Calculated properties

rhombohedral Sc2InS in R-3m by PBEsol (remark: without LO-TO splitting) => top optical phonon 370 cm-1
LaLi3Al2 in P6/mmm by HSE06 => lowest optical phonon at the zone centre (negative if imaginary) 79.46 cm⁻¹
monoclinic ordered HgS0.6Se0.4 in Cm, uniaxial [010] strain of +2.4% by PET-OMAD-S (machine-learned potential) => energy relative to the unstrained cell 1.989 meV/atom, uniaxial stress, positive in tension 1.004 GPa
PbHfS3 in R3c, -2.4% biaxial strain in the (0001) plane, other dimensions held by r2SCAN (remark: doubtful: two programs disagree under PBEsol) => energy relative to the unstrained cell 18.93 meV/atom
TlMnF3 in Pm-3m, -2% uniaxial strain along [001] by MACE-MPA-0 (machine-learned potential) => energy relative to the unstrained cell 1.501 meV/atom, uniaxial stress, positive in tension -1.522 GPa
tetragonal Ba5Bi2OSe in P4/mmm by PBEsol => energy of formation -1.6 eV/atom
Rh5Cu3 in Cmmm by PBEsol => energy of formation 0.1 eV/atom
Au7Pd2In2 in Immm by MACE-MPA-0 (machine-learned potential) => shear modulus (Hill average) 24.08 GPa, Young's modulus (Hill average) 67.27 GPa, Poisson's ratio (Hill average) 0.397, longitudinal speed of sound in a polycrystal 3.120 km/s, transverse speed of sound in a polycrystal 1.289 km/s, elastic Debye temperature 162.8 K